Simulation summary

| crystal | space group | system | theory | remark | formation energy [eV] |
|---|---|---|---|---|---|
| copper sesquioxide | Cmmm | neutral copper monovacancy (site 2 of 3), 30-atom cell, Cu-rich | GAM | doubtful: it includes the strain energy of another functional's geometry | 2.68 |
| ZrTaV2Ge2 | P4mm | neutral germanium monovacancy (next to 4 Ta, 4 V and 1 Zr), 24-atom cell, from the pure elements | PBEsol | - | 4.03 |